{"formula": "IrCo2Ni2", "sg": "#12", "xc": "vdW-DF2", "electronic DOS in a window of about ±0.2 eV centered on the Fermi energy [states/eV per atom]": 1.486, "spin polarization near E_F [%]": -42.38, "largest single-site spin moment (m_max) [Bohr magnetons]": 1.682}
{"formula": "TiIrCuAl5", "sg": "#156", "xc": "MS2", "electronic DOS in a window of about ±0.2 eV centered on the Fermi energy [states/eV per atom]": 0.359}
{"formula": "VCrMnGe", "sg": "#216", "case": "under uniaxial strain of -2.4% in the [110] direction", "xc": "WC", "remark": "doubtful", "electronic DOS in a window of about ±0.2 eV centered on the Fermi energy [states/eV per atom]": 0.850, "Fermi-surface average of v_F [10⁵ m/s]": 2.006, "μ_orb of the most magnetic element [Bohr magnetons]": 0.012}
{"formula": "MnFe3PtNi", "sg": "#25", "xc": "r2SCAN meta-GGA", "electronic DOS in a window of about ±0.2 eV centered on the Fermi energy [states/eV per atom]": 0.451, "spin polarization near E_F [%]": -37.44, "largest single-site spin moment (m_max) [Bohr magnetons]": 3.620}
{"formula": "MoRu6", "sg": "#12", "case": "ε_biax = -2.4% in the (001) plane", "xc": "optB86b-vdW", "electronic DOS in a window of about ±0.2 eV centered on the Fermi energy [states/eV per atom]": 1.033}
{"formula": "SrPb2As2", "sg": "P-3m1", "case": "on the lattice of SrCa2As2", "xc": "LDA (VWN)", "electronic DOS in a window of about ±0.2 eV centered on the Fermi energy [states/eV per atom]": 0.344}
{"formula": "PdSn", "sg": "P6/mmm", "xc": "DFT (PBEsol)", "remark": "doubtful", "electronic DOS in a window of about ±0.2 eV centered on the Fermi energy [states/eV per atom]": 0.558}
{"formula": "TaMnNi2", "sg": "P4/mmm", "xc": "r2SCAN meta-GGA", "electronic DOS in a window of about ±0.2 eV centered on the Fermi energy [states/eV per atom]": 0.405, "Fermi-surface average of v_F [10⁵ m/s]": 4.085, "spin polarization near E_F [%]": -90.31, "G_VRH [GPa]": 104.0, "E_VRH [GPa]": 266.1, "c11 [GPa]": 266.7}
{"formula": "Li2MgSn", "sg": "#216", "xc": "AM05", "electronic DOS in a window of about ±0.2 eV centered on the Fermi energy [states/eV per atom]": 0.094}
{"formula": "Sc4Ir3Pd", "sg": "#65", "xc": "DFT-LDA", "electronic DOS in a window of about ±0.2 eV centered on the Fermi energy [states/eV per atom]": 0.374}
{"formula": "V5Ru2Fe", "sg": "#139", "case": "+2% [001] uniaxial strain, lateral dimensions fixed", "xc": "DFT-LDA", "electronic DOS in a window of about ±0.2 eV centered on the Fermi energy [states/eV per atom]": 0.947}
{"formula": "Heusler Co2MnGa", "sg": "#225", "xc": "r2SCAN meta-GGA", "remark": "doubtful", "electronic DOS in a window of about ±0.2 eV centered on the Fermi energy [states/eV per atom]": 0.690, "spin polarization near E_F [%]": 12.96}
{"formula": "Ag4AlSnSb2", "sg": "#115", "xc": "r2SCAN meta-GGA", "electronic DOS in a window of about ±0.2 eV centered on the Fermi energy [states/eV per atom]": 0.284}
{"formula": "ReFe4Co4Ni", "sg": "#99", "xc": "OFR2", "electronic DOS in a window of about ±0.2 eV centered on the Fermi energy [states/eV per atom]": 0.831, "spin polarization near E_F [%]": -49.33, "largest single-site spin moment (m_max) [Bohr magnetons]": 2.813}
{"formula": "Ag2In2GaSn3", "sg": "C222", "case": "+1% biaxial strain in the (100) plane", "xc": "HSEsol", "remark": "doubtful: it relaxed to a cell whose proportions differ from the given one's by over 8%", "electronic DOS in a window of about ±0.2 eV centered on the Fermi energy [states/eV per atom]": 0.329, "ΔE vs. the undeformed cell [meV atom⁻¹]": 0.598, "average in-plane stress (tensile positive) [GPa]": 0.666}
{"formula": "Y2ReRu2", "sg": "#71", "xc": "r2SCAN meta-GGA", "electronic DOS in a window of about ±0.2 eV centered on the Fermi energy [states/eV per atom]": 0.585, "G_VRH [GPa]": 43.60, "E_VRH [GPa]": 119.2, "Poisson's ratio (Hill)": 0.366, "v_L (polycrystal) [km/s]": 4.711, "speed of sound (shear waves, polycrystal) [km/s]": 2.163}